Simulation summary

With HSE06 (relaxed in HSE06), we obtain for a peroxide-type STH defect (q = +2) in a-InGaZnO (In/Ga/Zn = 1/1/4) (in the few-Å vicinity of a VBM O atom, initially threefold coordinated (Zn 1.86 Å, Zn 1.89 Å, In 1.97 Å)) (remark: a learned potential made the glass; not checked against measurements, and a related check on crystals missed; one site in one model) an effective correlation energy U of -0.33 eV.